At the HSE06+D3(BJ)//r2SCAN+rVV10 level, a single Al adatom on bare rutile TiO2(110) (non-reacted adsorption configuration) (remark: the same calculation in r2SCAN+rVV10 missed its lab check; an atom lies within the surface; the intact adatom is only metastable; the program warned about an electronic state; depends on the slab's thickness) shows an Eb = E_slab + E_atom − E_slab+atom of 4.77 eV.
According to DFT (PBEsol), a single Al adatom on bare C54-TiSi2(001) (unreacted with the surface) (remark: the same calculation in r2SCAN+rVV10 missed its lab check; rests on an intact structure that is metastable against reacting with the surface; the thin slab distorts; the surface is metastable, as it has a lower form) has an Eb = E_slab + E_atom − E_slab+atom of 3.39 eV.